| Formula | Case | Functional | Remark | Shortest Zn–O bond length [angstrom] | Maximum Zn–O bond length [angstrom] | Shortest Zn–F bond length [angstrom] | Maximum Zn–F bond length [angstrom] | Zn–O bond length to the adsorbate [angstrom] |
|---|---|---|---|---|---|---|---|---|
| fluorinated hexagonal (wurtzite) ZnO(10-10) with a surface F density of 11.9 nm⁻² | surface Zn atom (bonded to 2 O and 2 F, and to O of the adsorbate; 1.0 Å below the adsorbate-free surface's top heavy atom) beside intact adsorbed RuO4, coverage 0.75 per nm² | r2SCAN+rVV10 | the surface is metastable, as it has a lower form | 1.89 | 2.14 | 1.96 | 2.03 | 2.13 |